Calculated properties

| crystal | system | theory | remark | result |
|---|---|---|---|---|
| Si0.5Ge0.5(100), with OH on each dimer's Si and H on its Ge, on alternate sides of the row | surface O atom (bonded to H and Si, and to Hf of the adsorbate; level with the adsorbate-free surface's top heavy atom) beside intact adsorbed HfCl4, coverage 0.82 per nm² | r2SCAN+rVV10 | one random arrangement of the alloy | r(O-H) 0.97 angstrom; r(O-Si) 1.74 angstrom; substrate–adsorbate bond distance d(O–Hf) 2.26 angstrom |
| single Mo adatom on 1.5% biaxially tensile-strained Au(111) | - | r2SCAN+rVV10 | - | place-exchange energy with a surface atom -1.168 eV |